DFT results

| Crystal | Case | Theory | Remark | ⟨d(N–Ga)⟩ (defect N, 4 neighbors, 64-site cell, 1 k-point) [Å] |
|---|---|---|---|---|
| AsGa | complex of a gallium-on-arsenic antisite and a nitrogen-on-arsenic substitution (Ga_As–N_As), Cs geometry, charge q = 0 | RPBE at r2SCAN's lattice | the ground state's spin is unsure; another spin is lower in r2SCAN | 2.074 |